hybrid DFT (HSE06) run on Al2As2CaO7 (R32) finished: theoretical Eg^dir = 5.66 eV
r2SCAN+U run on CoF6Pt (R-3) finished: heat of formation = -1.9 eV/atom